When an isolated neutral Li–Ni atom pair (lowest potential curve found, separated-atom asymptote set to zero) is calculated with scalar-relativistic r2SCAN (remark: not checked against measurements), the interaction energy (0.07 Å apart) is 10359.1 eV, the interaction energy (0.1 Å apart) is 6078.6 eV, the interaction energy (0.125 Å apart) is 4254.3 eV, the interaction energy (0.15 Å apart) is 3117.6 eV, the interaction energy (0.2 Å apart) is 1803.3 eV and the interaction energy (0.25 Å apart) is 1107.5 eV.
When an isolated pair of neutral Zn and Pt atoms (lowest electronic state found, relative to the separate atoms) is calculated with scalar-relativistic CCSD(T) (remark: not checked against measurements; lacks spin-orbit coupling, which matters here), the interaction energy (1 Å apart) is 176.0 eV, the interaction energy (1.1 Å apart) is 110.6 eV, the interaction energy (1.2 Å apart) is 69.86 eV, the interaction energy (1.3 Å apart) is 43.75 eV, the interaction energy (1.4 Å apart) is 26.93 eV and the interaction energy (1.5 Å apart) is 16.06 eV.
We ran scalar-relativistic LDA on an isolated neutral Ne–Cu atom pair (lowest potential curve found, separated-atom asymptote set to zero) (remark: not checked against measurements) and found that its interaction energy (0.15 Å apart) is 9810.7 eV, its interaction energy (0.2 Å apart) is 5577.8 eV, its interaction energy (0.25 Å apart) is 3519.3 eV, its interaction energy (0.3 Å apart) is 2363.8 eV, its interaction energy (0.35 Å apart) is 1587.0 eV and its interaction energy (0.4 Å apart) is 1089.3 eV.
When an isolated neutral Mg–K atom pair (lowest potential curve found, separated-atom asymptote set to zero) is calculated with scalar-relativistic PBE0 (remark: not checked against measurements), the interaction energy (0.4 Å apart) is 1094.4 eV, the interaction energy (0.45 Å apart) is 800.8 eV, the interaction energy (0.5 Å apart) is 590.1 eV, the interaction energy (0.6 Å apart) is 340.7 eV, the interaction energy (0.7 Å apart) is 213.0 eV and the interaction energy (0.8 Å apart) is 143.0 eV.
When an isolated neutral Li–Br atom pair (lowest potential curve found, separated-atom asymptote set to zero) is calculated with scalar-relativistic MP2 (remark: not checked against measurements), the interaction energy (0.45 Å apart) is 350.6 eV, the interaction energy (0.5 Å apart) is 262.4 eV, the interaction energy (0.6 Å apart) is 150.5 eV, the interaction energy (0.7 Å apart) is 90.97 eV, the interaction energy (0.8 Å apart) is 58.37 eV and the interaction energy (0.9 Å apart) is 39.33 eV.
We ran scalar-relativistic LDA on an isolated neutral V–Fe atom pair (lowest potential curve found, separated-atom asymptote set to zero) (remark: not checked against measurements) and found that its interaction energy (0.5 Å apart) is 1053.1 eV, its interaction energy (0.6 Å apart) is 524.4 eV, its interaction energy (0.7 Å apart) is 273.5 eV, its interaction energy (0.8 Å apart) is 149.2 eV, its interaction energy (0.9 Å apart) is 82.91 eV and its interaction energy (1 Å apart) is 44.74 eV.
We ran scalar-relativistic r2SCAN on an isolated pair of neutral Mn and Co atoms (lowest electronic state found, relative to the separate atoms) (remark: not checked against measurements; r2SCAN's free Co atom has a configuration that isn't the lowest in CCSD(T)) and found that its interaction energy (1.4 Å apart) is 6.014 eV, its interaction energy (1.5 Å apart) is 3.092 eV, its interaction energy (1.6 Å apart) is 1.496 eV, its interaction energy (1.8 Å apart) is -0.401 eV and its interaction energy (2 Å apart) is -1.068 eV.
We ran scalar-relativistic LDA on an isolated pair of neutral Mn and Ba atoms (lowest electronic state found, relative to the separate atoms) (remark: not checked against measurements) and found that its interaction energy (1.3 Å apart) is 36.08 eV, its interaction energy (1.4 Å apart) is 22.08 eV, its interaction energy (1.5 Å apart) is 13.15 eV, its interaction energy (1.6 Å apart) is 7.505 eV, its interaction energy (1.8 Å apart) is 1.782 eV and its interaction energy (2 Å apart) is -0.383 eV.